First-principles data

We ran PBEsol on PdLaSi (P-6m2, no. 187) (+1.2% uniaxial strain along [1-100]) (remark: without LO-TO splitting) and found that its ω_max(Γ) is 304 cm^-1.

We ran PBEsol on CuInAl3GaS8 (R3m) (remark: without LO-TO splitting) and found that its ω_max(Γ) is 426 cm^-1.

When Al2GaLa2Ge (P-6m2, no. 187) (+1% biaxial strain in the (0001) plane, other dimensions held) is calculated with HSE06 (remark: without LO-TO splitting), the ω_max(Γ) is 339 cm^-1.

When Ni6VTiSc4 (C2/m, no. 12) (on the lattice of Sc4TiVPd6) is calculated with PET-OMat-S (machine-learned potential) (remark: without LO-TO splitting), the ω_max(Γ) is 232 cm^-1.

We ran r2SCAN+rVV10 on WNbO4 (P2/m, no. 10) (remark: without LO-TO splitting) and found that its ω_max(Γ) is 622 cm^-1.

When Ta2V3 (Fmmm) is calculated with MACE-MPA-0 (machine-learned potential) (remark: without LO-TO splitting), the ω_max(Γ) is 265 cm^-1.

We ran r²SCAN on BaPt2In2 (I4/mmm) (at 3 GPa) (remark: without LO-TO splitting) and found that its ω_max(Γ) is 161 cm^-1.

We ran PET-OMat-S (machine-learned potential) on Pt3Nb2 (I4/mmm, no. 139) (remark: without LO-TO splitting) and found that its ω_max(Γ) is 212 cm^-1.

When InCuCoTi (F-43m, no. 216) is calculated with PBEsol (remark: without LO-TO splitting), the ω_max(Γ) is 230 cm^-1.

We ran PET-OMat-S (machine-learned potential) on CoPtIrTi (Pmmm, no. 47) (remark: without LO-TO splitting) and found that its ω_max(Γ) is 239 cm^-1.

When ScInS2 (P63/mmc) (-4.5% biaxial strain in the (0001) plane, other dimensions held) is calculated with PBEsol+D3(BJ)-ATM (remark: without LO-TO splitting), the ω_max(Γ) is 406 cm^-1.

When MgSnP2O8 (C2/m) is calculated with PET-OMAD-S (machine-learned potential) (remark: without LO-TO splitting), the ω_max(Γ) is 1205 cm^-1.